First-principles data

At the DFT-r2SCAN level, tetragonal ScRh2NiB [P4/mmm, #123] (under biaxial strain of +3% in the (110) plane, other dimensions fixed) shows a mean nearest-neighbour distance of 2.202 Å, a distance from boron to the closest atom in its first coordination shell of 1.986 Å and a distance from B to its farthest first-shell neighbor of 2.081 Å.

According to DFT-PBEsol, tetragonal SrMg6Y [P4/mmm, #123] has a mean atomic volume of 26.9 Å³ per atom.

At the SCAN level, rhombohedral ordered Ge0.1Sn0.9 [R3m, #160] ((0001)-plane biaxial strain: +3%) shows a computed band gap of 0.00 eV.

At the DFT-HSE06 level, NbVN2 [Imm2] (-1.2% uniaxial strain along [001]) shows a computed band gap of 0.00 eV.

At the SCAN level, GaVO4 [P2/c] (on the lattice of GaTaO4) shows a computed smallest direct gap of 1.883 eV.

According to WC, trigonal platinum ditelluride [P-3m1, #164] ([1-100]–[11-20] shear strain: +0.75%) has an electronic density of states near the Fermi level (within about 0.2 eV) of 0.420 states/eV per atom and a ⟨vF⟩ of 5.134 10⁵ m/s.

At the DFT-r2SCAN level, hexagonal HfTaCS [P-6m2, #187] shows a mean atomic volume of 14.2 Å³ per atom.

According to DFT-HSE06, hexagonal SrPdO3 [P63mc, #186] has a ΔHf of -1.40 eV/atom.